HSE06 on r2SCAN geometries run on amorphous InGaZnO4, O atom (bonded to 1 In and 2 Ga; 3.97 Å from the defect) at interstitial H (charge +1; as a hydroxyl; nearest metals Ga at 2.4 Å, In at 2.5 Å, In at 2.7 Å, In at 2.9 Å and In at 3.0 Å) (remark: such values missed their lab check; a learned potential made the glass) finished: ¹⁷O QCC (C_Q) = 3.74 MHz